GaAl₅As₄Sb₂ [P2, No. 3], Sn_Al (site 1 of 3), 1-in-10 replacement by DFT-HSE06 => computed maximum gap around the Fermi energy 0.791 eV, computed E_LUMO − E_HOMO 0.000 eV
HfSn₃SSe₇ [P3m1, No. 156] by ωB97X => computed maximum gap around the Fermi energy 5.656 eV, computed E_LUMO − E_HOMO 5.656 eV
RhTaO₄ [P2/c, No. 13], Ir_Rh, 1-in-4 replacement by DSH => computed maximum gap around the Fermi energy 2.604 eV, computed E_LUMO − E_HOMO 2.604 eV
chalcopyrite CuInSe2 [I-42d] by DFT-HSE06 => computed maximum gap around the Fermi energy 0.773 eV, computed E_LUMO − E_HOMO 0.773 eV [expt.: band gap 1.04 eV (chalcopyrite)]
Ga4SnSb2Se [I-42m], As substituting for Sb, 1 in 10 by DFT-HSE06 (remark: doubtful) => computed maximum gap around the Fermi energy 0.592 eV, computed E_LUMO − E_HOMO 0.592 eV
MgCd₂ZnSe₄ [P-42m, No. 111], neutral Cdᵢ, cell size N_atoms = 32 by DD-r2SCANH (remark: doubtful) => computed maximum gap around the Fermi energy 1.554 eV
BeZn3Se4 [R3m], Sb substituting for Se (site 4 of 4), 1 in 16 by LDA (VWN) (remark: doubtful: the moment doesn't fit the electron count, so bands are partly filled on this k-mesh) => computed maximum gap around the Fermi energy 0.690 eV, computed E_LUMO − E_HOMO 0.000 eV
Ba3SiO5 [I4/mcm], Mn substituting for Si, 1 in 4 by r2SCAN+rVV10 => computed maximum gap around the Fermi energy 1.310 eV, computed E_LUMO − E_HOMO 1.310 eV
SrMoO₄ (strontium molybdate(VI)) [P2₁/c, No. 14] by MS-B86bl => computed maximum gap around the Fermi energy 4.642 eV, computed E_LUMO − E_HOMO 4.642 eV
KLaO2 [P63/mmc] by DSH => computed maximum gap around the Fermi energy 6.785 eV, computed E_LUMO − E_HOMO 6.785 eV
Na₃InCl₆ [R-3, No. 148], neutral V_Cl, cell size N_atoms = 30 by PBEsol+D3(BJ) => computed maximum gap around the Fermi energy 2.095 eV, computed E_LUMO − E_HOMO 0.257 eV
VSbO₅ [C2/c, No. 15], neutral Sb_V, cell size N_atoms = 28 by DFT-HSE06 => computed maximum gap around the Fermi energy 3.740 eV, computed E_LUMO − E_HOMO 3.740 eV
Al₂Te₃ (dialuminum tritelluride) [I4₁md, No. 109], neutral V_Te (3-fold site), cell size N_atoms = 40 by SCAN0 => computed maximum gap around the Fermi energy 2.424 eV, computed E_LUMO − E_HOMO 2.424 eV [expt.: undoped Al2Te3 (phase not stated): band gap 2.4 eV]
Cs₃MoO₃F₃ [R3, No. 146], Ta_Mo, 1-in-4 replacement by DFT-r2SCAN => computed maximum gap around the Fermi energy 3.406 eV, computed E_LUMO − E_HOMO 0.626 eV
thortveitite-type indium digermanate, Rh_Ge, 1-in-8 replacement by DFT-HSE06 => computed maximum gap around the Fermi energy 2.405 eV, computed E_LUMO − E_HOMO 2.405 eV, M_tot per cell 1 μ_B, maximum site-projected spin moment 0.545 μ_B [expt.: undoped In2Ge2O7 (C2/m): band gap 4.43 eV]
ScCuHfSe₄ [Imma, No. 74], Co_Cu, 1-in-4 replacement by DFT-HSE06 (remark: doubtful: the moment doesn't fit the electron count, so bands are partly filled on this k-mesh) => computed maximum gap around the Fermi energy 0.452 eV, computed E_LUMO − E_HOMO 0.000 eV, M_tot per cell 2.5 μ_B, maximum site-projected spin moment 2.549 μ_B